| formula | system | theory | remark | result |
|---|---|---|---|---|
| amorphous InGaZnO4 | O atom (bonded to 1 In, 1 Ga and 1 Zn; 3.94 Å from the defect) at an O vacancy holding two H (charge 0; as two H on metals; the missing O was bonded to 2 In and 1 Ga; nearest metals In at 2.0 Å, Ga at 2.0 Å, In at 2.9 Å, Ga at 3.6 Å and Ga at 3.9 Å) | HSE06 on r2SCAN geometries | such values missed their lab check; a learned potential made the glass; includes a lasting rearrangement of the glass | ¹⁷O quadrupole coupling C_Q (eQV_zz/h) 4.88 MHz |
| rearranged F-bearing amorphous SiO2 surface at an adsorbed HF coverage of 1.4 nm⁻² | 1.45 nm² slab cell | r2SCAN+rVV10 | a rebuilt layer, which a real surface needn't reach; from a provisional projection; one patch of a glass that a learned potential made | mean ICOHP in the starting surface of the oxygen–silicon back bonds that remain intact, surface O subsequently bonded to 1 added H -8.94 eV; avg. ICOHP (O–Si back bonds, intact), after modification, surface O bound to 1 added H -9.32 eV |